Computed values

We ran PBEsol on r2SCAN+rVV10 geometries on a ferroelectric Pca2_1 Hf$_{0.5}$Zr$_{0.5}$O$_2$(001) film sandwiched between Ti-terminated TiN(111) electrodes under short-circuit conditions (8 cation planes thick, ordered alloy, rock-salt TiN strained to fit the film, abrupt single-domain model, polarization counted from cubic fluorite, with Nb in place of all the outermost cations and 1/2 O added for each outermost cation at its top interface, polarized toward the top interface) (remark: not checked against measurements; the reference film became distorted at an interface) and found that its top-contact Schottky barrier for electrons minus that of the stoichiometric contact is 0.82 eV.